Computed values

r2SCAN+rVV10 gives Sr-site-substituted SrTiO3 in the perovskite structure (4 Ba per 8 f.u.) (one quasi-random cell, (001) film at -2% biaxial strain, space group P42mc) (remark: not checked against measurements; for one orientation of the dopants) a mean distance between strontium and its coordinating neighbours of 2.735 angstrom, a minimum bond length around Sr of 2.645 angstrom, an ECoN(Sr) of 11.3, a maximum atomic displacement of Sr relative to its ideal position of 0.18 angstrom, a mean distance between barium and its coordinating neighbours of 2.804 angstrom and a minimum bond length around Ba of 2.732 angstrom.
r2SCAN+rVV10 gives a (110) superlattice composed of the perovskites SrTiO3 and CaHfO3 (1 and 1 cation planes in turn, stress-free, space group Ccc2) (remark: not checked against measurements) a mean distance between strontium and its coordinating neighbours of 2.686 angstrom, a minimum bond length around Sr of 2.481 angstrom, an ECoN(Sr) of 9.6, a maximum atomic displacement of Sr relative to its ideal position of 0.22 angstrom, a mean distance between calcium and its coordinating neighbours of 2.431 angstrom and a minimum bond length around Ca of 2.327 angstrom.
r2SCAN+rVV10 gives SrHfO3 perovskite ((111) film at -2% biaxial strain, space group P21/c) (remark: not checked against measurements) a mean distance between strontium and its coordinating neighbours of 2.643 angstrom, a minimum bond length around Sr of 2.475 angstrom, an ECoN(Sr) of 7.9, a maximum atomic displacement of Sr relative to its ideal position of 0.19 angstrom, a mean distance between hafnium and its coordinating neighbours of 2.066 angstrom and a minimum bond length around Hf of 2.059 angstrom.
r2SCAN+rVV10 predicts that a (001)-oriented rock-salt SrO/BaO superlattice (3 and 1 cation planes in turn, stress-free, space group P4/mmm) (remark: not checked against measurements) has a mean distance between strontium and its coordinating neighbours of 2.608 angstrom, a minimum bond length around Sr of 2.514 angstrom, an ECoN(Sr) of 5.9, a maximum atomic displacement of Sr relative to its ideal position of 0.08 angstrom, a mean distance between barium and its coordinating neighbours of 2.657 angstrom and a minimum bond length around Ba of 2.627 angstrom.
r2SCAN+rVV10 predicts that SrTiO3 perovskite ((111) film clamped to the lattice of SrNbO3, space group Cc) (remark: not checked against measurements) has a mean distance between strontium and its coordinating neighbours of 2.771 angstrom, a minimum bond length around Sr of 2.638 angstrom, an ECoN(Sr) of 11.2, a maximum atomic displacement of Sr relative to its ideal position of 0.15 angstrom, a mean distance between titanium and its coordinating neighbours of 1.950 angstrom and a minimum bond length around Ti of 1.864 angstrom.
r2SCAN+rVV10 gives Hf-site-substituted SrHfO3 in the perovskite structure (1 Si per 8 f.u.) (stress-free, space group R-3) (remark: not checked against measurements) a mean distance between strontium and its coordinating neighbours of 2.704 angstrom, a minimum bond length around Sr of 2.488 angstrom, an ECoN(Sr) of 9, a maximum atomic displacement of Sr relative to its ideal position of 0.14 angstrom, a mean distance between hafnium and its coordinating neighbours of 2.067 angstrom and a minimum bond length around Hf of 2.036 angstrom.
r2SCAN+rVV10 gives a (001) superlattice of perovskite SrTiO3 and SrZrO3 (1 and 1 cation planes in turn, stress-free, space group Pc) (remark: not checked against measurements) a mean distance between strontium and its coordinating neighbours of 2.722 angstrom, a minimum bond length around Sr of 2.512 angstrom, an ECoN(Sr) of 9.7, a maximum atomic displacement of Sr relative to its ideal position of 0.16 angstrom, a mean distance between titanium and its coordinating neighbours of 1.945 angstrom and a minimum bond length around Ti of 1.876 angstrom.
r2SCAN+rVV10 predicts that perovskite SrHfO3 with 1 Al for Hf and 1 Nb for Hf in 8 formula units (lowest arrangement found, stress-free, space group P-1) (remark: not checked against measurements) has a mean distance between strontium and its coordinating neighbours of 2.713 angstrom, a minimum bond length around Sr of 2.492 angstrom, an ECoN(Sr) of 9.2, a maximum atomic displacement of Sr relative to its ideal position of 0.16 angstrom, a mean distance between hafnium and its coordinating neighbours of 2.068 angstrom and a minimum bond length around Hf of 2.046 angstrom.
r2SCAN+rVV10 gives perovskite SrTiO3 ((110) film clamped to the lattice of SrMoO3, space group P1) (remark: not checked against measurements; its symmetry isn't settled) a mean distance between strontium and its coordinating neighbours of 2.758 angstrom, a minimum bond length around Sr of 2.619 angstrom, an ECoN(Sr) of 11.5, a maximum atomic displacement of Sr relative to its ideal position of 0.10 angstrom, a mean distance between titanium and its coordinating neighbours of 1.951 angstrom and a minimum bond length around Ti of 1.881 angstrom.
r2SCAN+rVV10 gives SrTiO3 perovskite ((110) film clamped to the lattice of SrRuO3, space group Cc) (remark: not checked against measurements; its symmetry isn't settled) a mean distance between strontium and its coordinating neighbours of 2.745 angstrom, a minimum bond length around Sr of 2.643 angstrom, an ECoN(Sr) of 11.6, a maximum atomic displacement of Sr relative to its ideal position of 0.06 angstrom, a mean distance between titanium and its coordinating neighbours of 1.950 angstrom and a minimum bond length around Ti of 1.901 angstrom.
r2SCAN+rVV10 predicts that perovskite SrTiO3 with 1 In for Ti and 1 interstitial H in 8 formula units (lowest arrangement found, stress-free, space group P1) (remark: not checked against measurements) has a mean distance between strontium and its coordinating neighbours of 2.713 angstrom, a minimum bond length around Sr of 2.501 angstrom, an ECoN(Sr) of 10.4, a maximum atomic displacement of Sr relative to its ideal position of 0.27 angstrom, a mean distance between titanium and its coordinating neighbours of 1.939 angstrom and a minimum bond length around Ti of 1.841 angstrom.
r2SCAN+rVV10 predicts that a Ruddlesden-Popper Sr3Ti2O7 supercell (2 f.u.) containing 1 La on the Sr sublattice and 1 Sc on the Ti sublattice (lowest arrangement found, stress-free, space group P1) (remark: not checked against measurements) has a mean distance between strontium and its coordinating neighbours of 2.703 angstrom, a minimum bond length around Sr of 2.458 angstrom, an ECoN(Sr) of 9.5, a maximum atomic displacement of Sr relative to its ideal position of 0.12 angstrom, a mean distance between lanthanum and its coordinating neighbours of 2.535 angstrom and a minimum bond length around La of 2.312 angstrom.
r2SCAN+rVV10 gives Ruddlesden-Popper Sr3Ti2O7 with 2 La for Sr and 2 Sc for Ti in 2 formula units (lowest arrangement found, stress-free, space group P-1) (remark: not checked against measurements) a mean distance between strontium and its coordinating neighbours of 2.706 angstrom, a minimum bond length around Sr of 2.448 angstrom, an ECoN(Sr) of 9.2, a maximum atomic displacement of Sr relative to its ideal position of 0.06 angstrom, a mean distance between lanthanum and its coordinating neighbours of 2.521 angstrom and a minimum bond length around La of 2.327 angstrom.
r2SCAN+rVV10 gives RP Sr4Ti3O10 ((001) film clamped to the lattice of SrRuO3, space group I4/mmm) (remark: not checked against measurements) a mean distance between strontium and its coordinating neighbours of 2.709 angstrom, a minimum bond length around Sr of 2.471 angstrom, an ECoN(Sr) of 10.3, a maximum atomic displacement of Sr relative to its ideal position of 0.02 angstrom, a mean distance between titanium and its coordinating neighbours of 1.955 angstrom and a minimum bond length around Ti of 1.940 angstrom.
r2SCAN+rVV10 gives SrTiO3 (perovskite, 8 f.u. cell, 1 La in place of Sr, 1 N in place of O) (lowest arrangement found, stress-free, space group P1) (remark: not checked against measurements) a mean distance between strontium and its coordinating neighbours of 2.732 angstrom, a minimum bond length around Sr of 2.556 angstrom, an ECoN(Sr) of 11.2, a maximum atomic displacement of Sr relative to its ideal position of 0.06 angstrom, a mean distance between lanthanum and its coordinating neighbours of 2.682 angstrom and a minimum bond length around La of 2.553 angstrom.
r2SCAN+rVV10 predicts that a Ruddlesden-Popper Sr2TiO4 supercell (4 f.u.) containing 1 La on the Sr sublattice and 1 Al on the Ti sublattice (lowest arrangement found, stress-free, space group Pmm2) (remark: not checked against measurements) has a mean distance between strontium and its coordinating neighbours of 2.650 angstrom, a minimum bond length around Sr of 2.425 angstrom, an ECoN(Sr) of 8.7, a maximum atomic displacement of Sr relative to its ideal position of 0.09 angstrom, a mean distance between lanthanum and its coordinating neighbours of 2.595 angstrom and a minimum bond length around La of 2.403 angstrom.
r2SCAN+rVV10 gives a (001) superlattice composed of the perovskites SrTiO3 and BaZrO3 (1 and 1 cation planes in turn, stress-free, space group Pc) (remark: not checked against measurements) a mean distance between strontium and its coordinating neighbours of 2.765 angstrom, a minimum bond length around Sr of 2.603 angstrom, an ECoN(Sr) of 10.3, a maximum atomic displacement of Sr relative to its ideal position of 0.16 angstrom, a mean distance between barium and its coordinating neighbours of 2.850 angstrom and a minimum bond length around Ba of 2.709 angstrom.
r2SCAN+rVV10 predicts that perovskite SrTiO3 with 1 Y and 1 Nb both substituting for Ti per 4 formula units (lowest arrangement found, stress-free, space group P1) (remark: not checked against measurements) has a mean distance between strontium and its coordinating neighbours of 2.703 angstrom, a minimum bond length around Sr of 2.495 angstrom, an ECoN(Sr) of 9.1, a maximum atomic displacement of Sr relative to its ideal position of 0.23 angstrom, a mean distance between titanium and its coordinating neighbours of 1.934 angstrom and a minimum bond length around Ti of 1.862 angstrom.
r2SCAN+rVV10 predicts that SrSnO3 perovskite (stress-free, space group Pnma) (remark: not checked against measurements) has a mean distance between strontium and its coordinating neighbours of 2.672 angstrom, an ECoN(Sr) of 8.4, a mean distance between tin and its coordinating neighbours of 2.057 angstrom and an ECoN(Sn) of 6.
r2SCAN+rVV10 gives a (111)-oriented rock-salt SrO/BaO superlattice (1 and 1 cation planes in turn, stress-free, space group R-3m) (remark: not checked against measurements) a mean distance between strontium and its coordinating neighbours of 2.610 angstrom, a minimum bond length around Sr of 2.610 angstrom, an ECoN(Sr) of 6, a maximum atomic displacement of Sr relative to its ideal position of 0.00 angstrom, a mean distance between barium and its coordinating neighbours of 2.724 angstrom and a minimum bond length around Ba of 2.724 angstrom.
r2SCAN+rVV10 predicts that SrTiO3 perovskite ((001) film at +0.5% biaxial strain, space group Ima2) (remark: not checked against measurements; its symmetry isn't settled) has a mean distance between strontium and its coordinating neighbours of 2.746 angstrom, a minimum bond length around Sr of 2.633 angstrom, an ECoN(Sr) of 11.6, a maximum atomic displacement of Sr relative to its ideal position of 0.07 angstrom, a mean distance between titanium and its coordinating neighbours of 1.949 angstrom and a minimum bond length around Ti of 1.900 angstrom.
r2SCAN+rVV10 gives a (111) superlattice composed of the perovskites SrTiO3 and LaScO3 (3 and 1 cation planes in turn, stress-free, space group P1) (remark: not checked against measurements; its symmetry isn't settled) a mean distance between strontium and its coordinating neighbours of 2.721 angstrom, a minimum bond length around Sr of 2.504 angstrom, an ECoN(Sr) of 10.4, a maximum atomic displacement of Sr relative to its ideal position of 0.10 angstrom, a mean distance between lanthanum and its coordinating neighbours of 2.611 angstrom and a minimum bond length around La of 2.419 angstrom.
r2SCAN+rVV10 gives SrTiO3 perovskite ((110) film clamped to the lattice of LaNiO3, space group Imm2) (remark: not checked against measurements) a mean distance between strontium and its coordinating neighbours of 2.695 angstrom, a minimum bond length around Sr of 2.557 angstrom, an ECoN(Sr) of 11.2, a maximum atomic displacement of Sr relative to its ideal position of 0.02 angstrom, a mean distance between titanium and its coordinating neighbours of 1.936 angstrom and a minimum bond length around Ti of 1.915 angstrom.
r2SCAN+rVV10 predicts that perovskite SrTiO3 with 2 Al substituting for Ti and 1 O vacancy per 4 formula units (lowest arrangement found, stress-free, space group P4/mmm) (remark: not checked against measurements) has a mean distance between strontium and its coordinating neighbours of 2.708 angstrom, a minimum bond length around Sr of 2.644 angstrom, an ECoN(Sr) of 10.9, a maximum atomic displacement of Sr relative to its ideal position of 0.00 angstrom, a mean distance between aluminum and its coordinating neighbours of 1.834 angstrom and a minimum bond length around Al of 1.749 angstrom.